ordered Hf0.5Ti2.5Si2 in P4/m was studied in PBEsol, where its D(E) averaged from about 0.4 eV below to about 0.4 eV above EF equals 0.737 states/eV per atom and its mixing energy relative to Hf3Si2 and Ti3Si2 in the P4/mbm structure equals 16.85 meV atom⁻¹.

LuLi3Ag2 in C2/m was studied in AM05, where its D(E) averaged from about 0.4 eV below to about 0.4 eV above EF equals 0.533 states/eV per atom.

Within PBEsol, a substitutional Pb impurity at the Nb site (Pb_Nb) in Nb2AlC MAX phase in P63/mmc (1 out of 16) is found to have a D(E) averaged from about 0.4 eV below to about 0.4 eV above EF of 0.392 states/eV per atom.

Within PBEsol, a substitutional Pt impurity at the Ni site (Pt_Ni) (6-fold site) in La7Ni16 in Fmm2 (1 out of 32) is found to have a D(E) averaged from about 0.4 eV below to about 0.4 eV above EF of 0.637 states/eV per atom.

Within HSE06, a neutral Pd-on-Ga antisite (Pd_Ga) in SrPdZnGa in R3m (simulation box of 32 atoms) is found to have a D(E) averaged from about 0.4 eV below to about 0.4 eV above EF of 0.381 states/eV per atom.

Within r2SCAN+SOC, Ti2Te3 in R-3 is found to have a D(E) averaged from about 0.4 eV below to about 0.4 eV above EF of 0.739 states/eV per atom.

A substitutional O impurity at the N site (O_N) in Ca2IrInN in P4/mmm (1 out of 6) was studied in r²SCAN, where its D(E) averaged from about 0.4 eV below to about 0.4 eV above EF equals 0.408 states/eV per atom.

Within OFR2, In substituting for Si (site 2 of 5) in SnSi5 in Cmc21 (1 in 30) is found to have a D(E) averaged from about 0.4 eV below to about 0.4 eV above EF of 0.100 states/eV per atom.